- rhombohedral Y<sub>5</sub>P<sub>4</sub>Sb (R-3m, no. 166), (10-10)-plane biaxial strain: -1.5%: PET-OMAD-S (machine-learned potential) mean atomic volume 22.8 Å³ per atom